DFT results

formula & symmetry & system & method & substitution energy [eV] \\
\hline
HfTi5N4O6 & Cm & Zr substituting for Ti (site 2 of 5), 1 in 15 & hybrid DFT (HSE06) & -0.44 \\